{"formula": "Au2BaGeS4", "sg": "#23", "xc": "r²SCAN+rVV10", "per-atom electron population of the occupied Ba(5p) states": 6.0, "centroid of the occupied Ba 5p PDOS (E_VBM = 0) [eV]": -13.37, "per-atom electron population of the occupied Au(5d) states": 9.6, "centroid of the occupied Au 5d PDOS (E_VBM = 0) [eV]": -3.68, "per-atom electron population of the occupied Ge(4s) states": 1.2, "centroid of the occupied Ge 4s PDOS (E_VBM = 0) [eV]": -10.98}
{"formula": "Ca6Si5N2", "sg": "#59", "xc": "r2SCAN", "interband contribution to ε2 at 0.5 eV": 8.0, "interband contribution to ε2 at 0.75 eV": 6.8, "interband contribution to ε2 at 1 eV": 6.2, "interband contribution to ε2 at 1.25 eV": 3.6, "interband contribution to ε2 at 1.5 eV": 3.0, "interband contribution to ε2 at 2 eV": 6.7}
{"formula": "CrMnMgS4", "sg": "#15", "xc": "r2SCAN", "stiffness coefficient c44 [GPa]": 43.2, "stiffness coefficient c55 [GPa]": 39.6, "stiffness coefficient c66 [GPa]": 41.9, "stiffness coefficient c15 [GPa]": -1.5, "stiffness coefficient c25 [GPa]": 3.2, "stiffness coefficient c35 [GPa]": -2.0}
{"formula": "VKTeO6", "sg": "#163", "xc": "r²SCAN shifted to the HSE06 gap", "optical absorption edge at 1 μm⁻¹ (direct transitions only) [eV]": 3.54, "calculated energy difference ΔE (absorption onset minus band gap) [eV]": 0.52, "optical absorption edge at 10 μm⁻¹ (direct transitions only) [eV]": 3.77, "α_dir(589 nm) [per μm]": 0.00, "ideal solar cell efficiency for a 0.5 μm thick absorber with direct absorption only [%]": 1.2}
{"formula": "ZrCu2Se2S", "sg": "#12", "xc": "r2SCAN", "Zr-site Vzz [×10²¹ V/m²]": -5.64, "ηQ(Zr)": 0.15, "absolute value of the nuclear quadrupole coupling constant of zirconium [MHz]": 24.0, "highest Zr NQR frequency [MHz]": 7.16, "S-site Vzz [×10²¹ V/m²]": -7.23, "ηQ(S)": 0.22}
{"formula": "Zn3Pt4Ta", "sg": "#123", "xc": "r2SCAN", "bulk modulus K [GPa]": 208}
{"formula": "NiGaCm3S7", "sg": "#173", "xc": "r2SCAN", "per-atom electron population of the occupied Ni(3d) states": 8.5, "centroid of the occupied Ni 3d PDOS (E_VBM = 0) [eV]": -2.21, "per-atom electron population of the occupied Ga(4s) states": 0.9, "centroid of the occupied Ga 4s PDOS (E_VBM = 0) [eV]": -7.79, "per-atom electron population of the occupied Ga(4p) states": 1.7, "Cm 6d orbital occupancy per atom": 1.9}
{"formula": "In3Pu", "sg": "#221", "xc": "r2SCAN", "average Bader charge of Pu [e]": 1.03, "average Bader charge of In [e]": -0.34}
{"formula": "InAg5", "sg": "#189", "xc": "r2SCAN", "remark": "metallic, and in good metals electrons carry most of the heat", "electronic part of the thermal conductivity at 300 K derived from the electrical resistivity via the W–F law [W m⁻¹ K⁻¹]": 160, "Pugh ratio (K/G)": 3.65, "P-wave velocity VP [km/s]": 3.63, "transverse sound velocity [km/s]": 1.63, "Debye velocity [km/s]": 1.83, "ΘD [K]": 209, "κL,min [W m⁻¹ K⁻¹]": 0.56}
{"formula": "Ga4Pd3IrY2", "sg": "#115", "xc": "r2SCAN", "interband contribution to ε2 at 3 eV": 6.6, "interband contribution to ε2 at 5 eV": 6.2}
{"formula": "Ir3NiSr2Sb4", "sg": "#115", "xc": "r2SCAN", "L*": 73, "CIELAB a*": 1, "CIELAB b* (+ yellow, − blue)": 5, "C*": 5}
{"formula": "GaAuV4", "sg": "#65", "xc": "r2SCAN", "mean Bader atomic volume of vanadium [Å3]": 12.2, "mean Bader atomic volume of gold [Å3]": 21.9, "mean Bader atomic volume of gallium [Å3]": 16.7}
{"formula": "GaV3O9", "sg": "C2/c", "xc": "r2SCAN", "mh* (9° from a*) [m0]": 3.3, "effective mass of holes at 9° to the c-axis [m0]": 15, "b-axis hole effective mass [m0]": 26}
{"formula": "BaCu2Sb2", "sg": "I4/mmm", "xc": "r2SCAN", "Ba 5d contribution to N(EF) in states per eV per Ba atom": 0.14, "Cu 3d contribution to N(EF) in states per eV per Cu atom": 0.11, "Sb 5s contribution to N(EF) in states per eV per Sb atom": 0.023, "Sb 5p contribution to N(EF) in states per eV per Sb atom": 0.34}
{"formula": "ZnRu2Sc8", "sg": "#44", "xc": "r2SCAN", "net spin moment [μ_B/atom]": 0.00}
{"formula": "AlCu3", "sg": "#71", "xc": "r2SCAN", "real part of the dielectric constant at a wavelength of 633 nm": -11, "imaginary permittivity ε″ at 633 nm": 3.0}